{"compound": "NdIrGe2", "space_group": "Immm", "method": "r2SCAN", "per-atom electron population of the occupied Nd(5d) states": 2.2, "occupied Nd 5d band center relative to the Fermi level [eV]": -2.72, "per-atom electron population of the occupied Ir(5d) states": 8.0, "occupied Ir 5d band center relative to the Fermi level [eV]": -2.92, "per-atom electron population of the occupied Ge(4s) states": 1.4, "occupied Ge 4s band center relative to the Fermi level [eV]": -8.80}